DFT results

Compound; Space group; Functional; Result
tetragonal Y₂CoAu; P4/mmm; r2SCAN with spin–orbit coupling; "orbital moment of Y for c-axis magnetisation -0.008 Bohr magnetons; orbital magnetic moment of yttrium with spins along [110] -0.002 Bohr magnetons; orbital magnetic moment of cobalt with spins along [110] 0.081 Bohr magnetons"
tetragonal V₂Fe; I4/mmm; r2SCAN with spin–orbit coupling; "orbital moment of Fe for c-axis magnetisation 0.037 Bohr magnetons; iron orbital moment m_orb for S ∥ a 0.036 Bohr magnetons"
LiVCl3; C2/m; r2SCAN with spin–orbit coupling; m_orb(V) for M ∥ [0.32 0 1] -0.024 Bohr magnetons
orthorhombic MoFeB₂; Amm2; r2SCAN with spin–orbit coupling; "Mo orbital magnetic moment (spin quantization axis along b) 0.003 Bohr magnetons; molybdenum orbital moment m_orb for S ∥ a 0.005 Bohr magnetons"
Ni4Rh2Pt3; C2/m; r2SCAN with spin–orbit coupling; "m_orb(Rh) for M ∥ [0.72 0 1] 0.040 Bohr magnetons; m_orb(Rh) for M ∥ [−0.23 0 1] 0.044 Bohr magnetons"
orthorhombic CoIr₅; Amm2; r2SCAN with spin–orbit coupling; "orbital moment of Co for c-axis magnetisation 0.054 Bohr magnetons; Co orbital magnetic moment (spin quantization axis along b) 0.029 Bohr magnetons"
hexagonal Ti₆MnSe₂; P-62m; r2SCAN with spin–orbit coupling; "orbital moment of Mn for c-axis magnetisation 0.008 Bohr magnetons; manganese orbital moment m_orb for S ∥ a 0.007 Bohr magnetons"
tetragonal V₃Cr₂Fe; P4/mmm; r2SCAN with spin–orbit coupling; "orbital moment of Cr for c-axis magnetisation -0.006 Bohr magnetons; orbital moment of Fe for c-axis magnetisation 0.040 Bohr magnetons; chromium orbital moment m_orb for S ∥ a -0.005 Bohr magnetons; iron orbital moment m_orb for S ∥ a 0.039 Bohr magnetons"
rhombohedral Li₂GdIO₆; R-3; r2SCAN with spin–orbit coupling; "orbital moment of Gd for c-axis magnetisation 0.015 Bohr magnetons; gadolinium orbital moment m_orb for S ∥ a 0.017 Bohr magnetons"
tetragonal Ni₂PtCu; I4/mmm; r2SCAN with spin–orbit coupling; "orbital moment of Pt for c-axis magnetisation 0.076 Bohr magnetons; nickel orbital moment m_orb for S ∥ a 0.007 Bohr magnetons"
MnPtAl; P63/mmc; r2SCAN with spin–orbit coupling; "orbital moment of Mn for c-axis magnetisation 0.025 Bohr magnetons; orbital moment of Pt for c-axis magnetisation 0.037 Bohr magnetons; orbital moment of Al for c-axis magnetisation -0.002 Bohr magnetons; manganese orbital moment m_orb for S ∥ a 0.004 Bohr magnetons; platinum orbital moment m_orb for S ∥ a 0.033 Bohr magnetons; aluminum orbital moment m_orb for S ∥ a -0.002 Bohr magnetons"
tetragonal Cr₂FeNi₉; P4/mmm; r2SCAN with spin–orbit coupling; "orbital moment of Cr for c-axis magnetisation 0.010 Bohr magnetons; orbital moment of Fe for c-axis magnetisation 0.050 Bohr magnetons; chromium orbital moment m_orb for S ∥ a 0.011 Bohr magnetons; iron orbital moment m_orb for S ∥ a 0.048 Bohr magnetons"
orthorhombic CaFe₂SiC; Cmcm; r2SCAN with spin–orbit coupling; "Si orbital magnetic moment (spin quantization axis along b) -0.003 Bohr magnetons; iron orbital moment m_orb for S ∥ a 0.029 Bohr magnetons; silicon orbital moment m_orb for S ∥ a -0.001 Bohr magnetons"
tetragonal Fe₂CuGa; P4/mmm; r2SCAN with spin–orbit coupling; "orbital moment of Fe for c-axis magnetisation 0.046 Bohr magnetons; iron orbital moment m_orb for S ∥ a 0.054 Bohr magnetons"
Li3MnRhO6; C2; r2SCAN with spin–orbit coupling; m_orb(Mn) for M ∥ [1 0 0.82] -0.019 Bohr magnetons
monoclinic MnFe₂Zn₆; C2/m; r2SCAN with spin–orbit coupling; "m_orb(Mn) for M ∥ [0.87 0 1] 0.013 Bohr magnetons; m_orb(Fe) for M ∥ [0.87 0 1] 0.050 Bohr magnetons; Mn orbital magnetic moment (spin quantization axis along b) 0.012 Bohr magnetons; Fe orbital magnetic moment (spin quantization axis along b) 0.052 Bohr magnetons"